At the r2SCAN-L level, LiH3O2 (space group C2/m) shows a mean electron effective mass of 0.57 m_e.

At the r2SCAN meta-GGA level, Pd2CoSn4 (space group C2/m) (+3% biaxial strain in the (001) plane) shows a density of states within about 0.2 eV of the Fermi level of 0.460 states/eV per atom, an energy relative to the unstrained cell of 10.60 meV/atom and a mean in-plane stress, positive in tension of 2.179 GPa.

At the rev-vdW-DF2 level, VIrSe4 (space group C2/m) shows a density of 7.672 g/cm³, a mean distance to the nearest neighbour of 2.504 Å, a lattice constant a of 12.75 Å, a lattice constant b of 3.564 Å, a lattice constant c of 5.962 Å and a β of the conventional cell of 116.7 °.

At the AM05 level, Y4Sb3Se (space group Pmm2) (remark: doubtful: it includes the strain energy of another functional's geometry) shows a formation energy of -1.3 eV/atom.